compound  symmetry  functional  density of states at the Fermi level [states/eV per atom]
TaWCN  Cm, #8  r2SCAN meta-GGA  0.081
ordered Sn0.5Ge0.5  P63mc, #186  r2SCAN+SOC  0.011